ωB97X-D3(BJ) predicts that the gas-phase protolysis B(CH3)3 + CH3C(O)OH → B(CH3)2(OC(CH3)(O)) + CH4 has a new B–O bond length in the first product of 1.40 Å, a MBO(B–O) for the new bond in the first product of 1.22, a charge on B in the first product from Hirshfeld population analysis of 0.25 e, a r(H–C) for the bond formed in the second product of 1.10 Å and a H–C Mayer bond order in the second product (new bond) of 1.00. B3LYP-D4/C-PCM gives the first transition state in the aqueous cleavage of the B-O bond of B(OH)F-OSi(OH)3 (a cluster model of borosilicate glass) by water (helped by NH3) (3 further explicit waters, etchant at 1 mol/L, associative path; at this point: B-O forms) a B–O_LG distance (LG: leaving group) of 1.385 Å, an unsigned wavenumber of the imaginary mode of 212 cm⁻¹, a boron–oxygen separation along the forming bond of 2.021 Å and a bond angle between the attacking and departing groups of 99 °.